cubic Na3Sb
functional: PBE+D3(BJ)
hole mass (harmonic mean over directions): 0.180 m_e

O6Si2Sn (C222, No. 21)
functional: r2SCAN
remark: doubtful
hole mass (harmonic mean over directions): 1.941 m_e